DFT results

| Crystal | Symmetry | Theory | Volume [Å³ per atom] |
|---|---|---|---|
| Al<sub>4</sub>SrBaS<sub>8</sub> | C222 | PBEsol | 23.9 |